We ran PBEsol on HSE06 geometries on the complex formed by gallium incorporated on the silicon sublattice and hydrogen in an interstitial position in 4H-SiC (4H, Si(k) site, q = -1, S = 1/2, approx. Cs symmetry) (remark: this charge is never the stable one) and found that its total spin population on the C atoms is 0.37 electrons, its total spin population on the Ga atoms is 0.01 electrons, its total spin population on the H atoms is 0.42 electrons and its total spin population on the Si atoms is 0.20 electrons.